Calculated properties

According to HISS, Rh3 Sb1 (No. 221) has a calculated band gap of 0.0 eV.
According to r²SCAN, Ca1 Ga7 Mg1 Sr1 (No. 25) ((1+1) SL) has an average volume per atom of 21 Å³ per atom.
At the r²SCAN level, CdTiGa2 (P4/mmm) shows an average volume per atom of 17 Å³ per atom.
At the r²SCAN level, CsCl-type MnRh shows a net spin moment of 2.1 μB/atom.
According to GGA-PBEsol, Au1 O2 Rh1 (No. 166) has an average volume per atom of 12 Å³ per atom.
According to GGA-PBEsol, KCuC2 (P42/mmc) has an effective mass of electrons of 0.37 m₀.
At the MACE-MPA-0 (machine-learned potential) level, Ca1 O3 Sr1 V1 (No. 10) ((1+1) SL) (remark: not the ground state) shows an average volume per atom of 14 Å³ per atom.
At the r²SCAN level, Co2 Hf4 Ni1 Pt1 (No. 6) ((1+1) SL) shows a crystal density of 13.74 g/cm3, an average distance from each atom to its closest neighbor of 2.634 Å, an a-axis lattice constant of 5.188 Å, a lattice constant b of 4.118 Å, a lattice parameter c of 6.481 Å and a conventional unit cell angle β of 108.7 °.
According to SevenNet-l3i5 (machine-learned potential), Co2 Ni2 Si6 Ta1 V1 (No. 6) ((1+1) SL) has an average volume per atom of 14 Å³ per atom.
According to HSE, Gd1 In1 O3 (No. 156) ((1+1) SL) has a calculated band gap of 3.2 eV.
According to GGA-PBEsol, Cu1 Hf1 Sc2 (No. 123) has a formation energy per atom of -0.1 eV per atom.
According to HSE, Co1 Ge4 Pd1 Pt6 (No. 6) has an average volume per atom of 15 Å³ per atom.
At the SevenNet-0 (machine-learned potential) level, Cr2 Fe1 Ga1 (No. 71) shows a Hill shear modulus of 71.50 GPa, a VRH-averaged elastic modulus E of 193.9 GPa, a highest Γ-point phonon frequency of the simulation cell of 273.5 cm^-1, a polycrystalline Poisson's ratio ν (Hill average) of 0.356, a longitudinal wave velocity of the polycrystalline aggregate of 6.266 km/s and a transverse sound velocity v_t of the polycrystalline aggregate of 2.966 km/s.
At the GGA-PBEsol level, Y2TaNbO8 (P2/c) (2 + 2 superlattice) (remark: doubtful) shows a hole effective mass (harmonic mean over directions) of 1.937 m₀.
According to MACE-MPA-0 (machine-learned potential), Ca4Co3Ir3Pb2 (R-3m) (1 + 1 superlattice) has a Hill shear modulus of 33.92 GPa, a VRH-averaged elastic modulus E of 90.57 GPa, an elastic modulus C11 of 157.0 GPa, an elastic modulus C12 of 77.65 GPa, an elastic modulus C13 of 64.30 GPa and an elastic modulus C33 of 113.0 GPa.
At the PBEsol+DMFT level, Cu1 Mn1 Na1 Se1 Te1 (No. 156) ((3+3) SL) shows a largest screened d-shell local moment in the paramagnetic phase of 4.799 μB and a highest instantaneous on-site magnetic moment of the d electrons of 4.821 μB.
According to HSE, CuAgP2N4 (P2221) (2 + 2 superlattice) has an effective mass of electrons of 0.48 m₀.
According to r2SCAN-L, Ag1 Al1 (No. 11) has a calculated band gap of 0.0 eV.
At the RPA@r2SCAN level, Ir1 Sn2 (No. 225) shows a formation energy per atom of -0.3 eV per atom.
At the GGA-PBEsol level, As2 Bi1 Sb1 Sc4 (No. 166) ((2+2) SL) shows a mean density of states in a window of roughly ±0.4 eV centred on E_F of 0.275 states/eV per atom.
At the rVV10 level, Ni1 O4 Pt1 (No. 164) ((3+3) SL) shows a calculated band gap of 0.2 eV.
At the HSE level, Ca1 Ge1 Pd2 Si1 (No. 107) shows a mean density of states in a window of roughly ±0.4 eV centred on E_F of 0.415 states/eV per atom.
At the PET-MAD-S 1.6 (machine-learned potential) level, ordered Sr₂Ag₂As₀.₅P₀.₅Bi (No. 156) ((1+1) SL) shows an incompressibility of 44 GPa.
At the HISS level, ordered Mg₀.₅Zn₀.₅S (No. 156) ((3+3) SL) shows a calculated band gap of 4.2 eV.